Simulation summary

Within SevenNet-0 (machine-learned potential), ScInN2 (P4/mmm) (remark: without LO-TO splitting) is found to have a maximum zone-center phonon frequency (no LO-TO splitting) of 445 cm^-1.
CuSn4 (Ccce, No. 68) was studied in PET-MAD-S 1.6 (machine-learned potential) (remark: doubtful; without LO-TO splitting), where its maximum zone-center phonon frequency (no LO-TO splitting) equals 158 cm^-1.
Within PET-MAD-S 1.6+D3(BJ) (machine-learned potential), Ru2GaP (P21) (remark: without LO-TO splitting) is found to have a maximum zone-center phonon frequency (no LO-TO splitting) of 454 cm^-1.
Within PET-OMat-S+D3(BJ) (machine-learned potential), CsTlClI (P4mm, No. 99) (remark: without LO-TO splitting) is found to have a maximum zone-center phonon frequency (no LO-TO splitting) of 111 cm^-1.
SnSi2Ge3 (I-4m2, No. 119) was studied in MACE-MPA-0 (machine-learned potential) (remark: without LO-TO splitting), where its maximum zone-center phonon frequency (no LO-TO splitting) equals 304 cm^-1.
In2CS (R3m) was studied in PET-OMat-S (machine-learned potential) (remark: without LO-TO splitting), where its maximum zone-center phonon frequency (no LO-TO splitting) equals 504 cm^-1.
TaNbAsP (Imm2, No. 44) was studied in PET-OMat-S (machine-learned potential) (remark: without LO-TO splitting), where its maximum zone-center phonon frequency (no LO-TO splitting) equals 368 cm^-1.
Within PBE+D3(BJ), TaSn2S5Se (Cm, No. 8) (remark: without LO-TO splitting) is found to have a maximum zone-center phonon frequency (no LO-TO splitting) of 356 cm^-1.